DFT results

crystal & space group & case & theory & remark & E$_{vac}$ − E$_F$ [eV] \\
\hline
MgLaCu$_2$Al(100) surface & No. 119 & 8.3 Å thick & r²SCAN+SOC & - & 3.42 \\
SrY$_4$Rh$_5$(110) surface & No. 123 & 4.8 Å thick & HSE & - & 3.05 \\
Zn$_2$In$_2$S$_5$ & - & neutral Zn monovacancy (V$_{Zn}$) (site 1 of 2) in a sheet, 36-atom simulation cell & GGA-PBEsol & doubtful & 6.23 \\
TaRh$_4$Al$_5$(110) surface & No. 123 & 4.2 Å thick & optB88-vdW & - & 4.74 \\
LaIrSn3 & I4mm & (100) surface, 7.1 Å film & r²SCAN+SOC & - & 4.16 \\
YVN$_2$(11$\bar{2}$0) surface & No. 194 & 7.7 Å thick & r²SCAN & doubtful & 2.62 \\
Sc$_5$Pd$_4$Al(110) surface & No. 123 & 4.6 Å thick & GGA-PBEsol & - & 3.51 \\
dinickel boride(001) surface & No. 62 & 9.3 Å thick & LDA & - & 5.16 \\
BaAg2Al & P63/mmc & (10-10) surface, 11.9 Å film & GGA-PBEsol & - & 3.02 \\
Sc$_5$Bi$_4$Se(110) surface & No. 139 & 11.7 Å thick & GGA-PBEsol & - & 4.04 \\
Co$_2$PdAl$_3$(110) surface & No. 123 & 7.9 Å thick & r²SCAN+rVV10 & - & 4.97 \\
Ti$_2$Al$_3$(110) surface & No. 83 & 13.3 Å thick & HSEsol & - & 3.75 \\
Hf2TaS4Se2 & C2/m & sheet, 1 layer & SCAN+rVV10 & - & 5.23 \\
TiRuIrAl & - & (110) slab, around 11 Å in thickness & HSE & doubtful & 4.48 \\
La$_3$Pt$_2$Si$_4$(110) surface & No. 12 & 7.8 Å thick & OFR2 & - & 3.38 \\
LuPb$_2$(101) surface & No. 139 & 3.6 Å thick & r²SCAN+rVV10+SOC & - & 4.15 \\